First-principles data

r2SCAN gives Sc₅MgIn₆ in Immm a mean Sc Bader volume of 13.8 Å3, a mean Mg Bader volume of 7.6 Å3 and a mean In Bader volume of 31.7 Å3.